First-principles data

zinc blende magnesium monosulfide by PET-OMAD-S (machine-learned potential) => energy relative to the P3m1 structure 1.85 meV/atom